Computed values

compound; space group; case; method; remark; result
Zr6FeAs2; P31m; Si substituting for As, 1 in 6; r2SCAN+rVV10; -; density of states within about 0.4 eV of the Fermi level 0.884 states/eV per atom
Fe2SnBiO6; R3; -; r2SCAN; not the ground state; "density of states within about 0.4 eV of the Fermi level 0.381 states/eV per atom; spin polarisation near the Fermi level -100 %; largest spin moment on one atom 3.855 μB"